## Au3Ni3Sn2 (P-6m2)
DFT (PBEsol) results
ΔHf: -0.02 eV per atom

## Ga4PAsSb2 (I-4)
DFT-LDA results
ΔHf: -0.22 eV per atom